DFT results

Mn3CrGa2 [Amm2, no. 38] by TPSS (remark: doubtful: it includes the strain energy of another functional's geometry) -> energy relative to the composition-weighted average of Mn2Ga and Cr2Ga in their I4/mmm forms -15.90 meV/atom